Simulation summary

BiMg<sub>3</sub>N (C2/m)
functional: r²SCAN
plasma frequency: 4.99 eV
rms Fermi velocity: 9.87 ×10⁵ m/s
resistivity times mean free path: 21.4 ×10⁻¹⁶ Ω m²
lowest plasma frequency: 1.87 eV
highest plasma frequency: 6.18 eV
resistivity times mean free path along best axis: 15.0 ×10⁻¹⁶ Ω m²